Simulation summary

compound	system	functional	remark	thermodynamically stable charge state for EF at the Al0.25Ga0.75N valence band maximum [e]	q (EF at Al0.25Ga0.75N CBM) [e]
N DB with three Ga back bonds near the SiO$_{2}$/Al$_{0.25}$Ga$_{0.75}$N interfaces on the polar faces	SiO$_{2}$/Al$_{0.25}$Ga$_{0.75}$N interface 2, nitrogen-polar (000-1) orientation of the Al$_{0.25}$Ga$_{0.75}$N, 1.1 Å into the Al$_{0.25}$Ga$_{0.75}$N	r²SCAN	one site in one model; shallow levels aren't counted	0.00	-1